Calculated properties

Q: What does HSE06 hybrid DFT give for Ag vacancy in AgCuHgSiS4 [I-4]?
A: The (0/-) level relative to the valence band maximum is 0.06 eV and the (0/-) level's depth below the conduction band minimum is 1.40 eV.

Q: What does HSE06 on a learned potential's paths give for vacancy-mediated La self-diffusion in LaYO3 (lanthanum yttrium oxide) [#73] (ion charge: 3, path: the easiest)?
A: The activation energy for migration solely on the moving element's own sublattice is 1.67 eV.

Task: estimate the r2SCAN meta-GGA result for the (100) surface plane of γ′-Fe3PtN (terminated by Fe2N over FePt).
Answer: work function φ 4.14 eV

Task: estimate the r²SCAN+rVV10 result for InSbSeS2 [#11].
Answer: exfoliation energy 28.8 meV/Å², energy of exfoliation 121 meV atom⁻¹ and IE (monolayer) 6.02 eV

Task: estimate the HSE06 hybrid DFT result for a Nb-for-Sn substitution adjacent to a N-for-O substitution (NbSn–NO) in rutile stannic oxide (remark: N_O–Nb_Sn(+6) may not be converged; the host may rearrange around N_O–Nb_Sn(+6); N_O(+5) can rearrange into a lower defect; N_O(+5) may not be converged; the host may rearrange around N_O(+5)).
Answer: association energy (N_O⁵⁺ + Nb_Sn⁺ -> (N_O–Nb_Sn)⁶⁺, positive = bound) -0.27 eV

Task: estimate the r2SCAN meta-GGA result for a random mixed crystal of MgSi(P0.1165As0.8835)2 [#122].
Answer: mean separation between nearest-neighbor magnesium and phosphorus atoms 2.56 Å, mean separation between nearest-neighbor magnesium and arsenic atoms 2.61 Å, mean separation between nearest-neighbor silicon and phosphorus atoms 2.27 Å and mean separation between nearest-neighbor silicon and arsenic atoms 2.36 Å

Task: estimate the r²SCAN with HSE06 band edges result for a C-for-O substitution (CO) in TeO3 (tellurium trioxide) [#167] (remark: further charges may be stable).
Answer: (4+/3+) level relative to the valence band maximum 1.30 eV, (4+/3+) level's depth below the conduction band minimum 1.63 eV, (3+/2+) level relative to the valence band maximum 1.81 eV, (3+/2+) level's depth below the conduction band minimum 1.12 eV, (2+/+) level relative to the valence band maximum 2.55 eV and (2+/+) level's depth below the conduction band minimum 0.38 eV

Task: estimate the r2SCAN meta-GGA result for a neutral Se vacancy (VSe) in CuGa3P2Se2 [#115] (Se-rich regime).
Answer: E_f 3.07 eV

Task: estimate the r2SCAN meta-GGA result for SrFe2OSe2 [#59].
Answer: mean atomic volume 20.7 A^3/atom

Q: What does r²SCAN+rVV10 with HSE06 band edges give for a Te vacancy (VTe) in Ba2GeTe2Se2 [#11] (Wyckoff position 2e (0.61, 0.25, 0.91), at the chemical potential limit most favorable to the defect) (remark: further charges may be stable)?
A: The energy of formation for net charge +2 with the electron chemical potential at the VBM is 1.04 eV, the energy of formation for net charge +1 with the electron chemical potential at the VBM is 0.90 eV and the energy of formation for net charge 0 with the electron chemical potential at the VBM is 1.03 eV.

Q: What does r²SCAN+U give for the (2-1-14) surface plane of MnInGaF6 [#149] (terminated by F over MnInGaF4, from the bulk band edges)?
A: The ionization potential is 6.44 eV.

Q: What does r²SCAN+rVV10 with HSE06 band edges give for a Cu-on-Ag antisite defect (CuAg) in AgCuAl2Te4 [#121] (under the most favorable growth conditions for the defect)?
A: The energy of formation for net charge 0 with the electron chemical potential at the VBM is -0.07 eV.